formula, symmetry, case, method, remark, result
OsSi, #221, Va_Os-C_i complex, PBEsol, not checked against measurements, "formation energy relative to that of C's most stable site (extreme Os-rich limit, where a native defect costs no energy) 2.60 eV; formation energy relative to that of C's most stable site (extreme Si-rich limit, where a native defect costs no energy) 0.00 eV; formation energy relative to that of C's most stable site (chemical potentials midway between their two extremes) 0.31 eV"
Pd2Al3, #164, "C at a vacancy of Pd near Pd on Al's site, replacing one 2d Al atom", r2SCAN, not checked against measurements; a lower pair with a displaced host atom isn't counted, "formation energy relative to that of C's most stable site (extreme Pd-rich limit, where a native defect costs no energy) 1.01 eV; formation energy relative to that of C's most stable site (extreme Al-rich limit, where a native defect costs no energy) 2.67 eV; formation energy relative to that of C's most stable site (chemical potentials midway between their two extremes) 1.79 eV"
Al2Lu, #227, Va_Lu-C_i complex, RPBE, not checked against measurements; a host atom left its site as it relaxed, "formation energy relative to that of C's most stable site (extreme Al-rich limit, where a native defect costs no energy) 0.41 eV; formation energy relative to that of C's most stable site (extreme Lu-rich limit, where a native defect costs no energy) 2.39 eV; formation energy relative to that of C's most stable site (chemical potentials midway between their two extremes) 1.40 eV"
NbSi2, #180, point defect C_i, r2SCAN, not checked against measurements, "formation energy relative to that of C's most stable site (extreme Nb-rich limit, where a native defect costs no energy) 0.62 eV; formation energy relative to that of C's most stable site (extreme Si-rich limit, where a native defect costs no energy) 0.86 eV"
ScSi, #63, Va_Sc-C_i complex, RPBE, "not checked against measurements; only metastable, as the same atoms are lower as a pair", "formation energy relative to that of C's most stable site (extreme Sc-rich limit, where a native defect costs no energy) 5.57 eV; formation energy relative to that of C's most stable site (extreme Si-rich limit, where a native defect costs no energy) 1.07 eV; formation energy relative to that of C's most stable site (chemical potentials midway between their two extremes) 2.70 eV"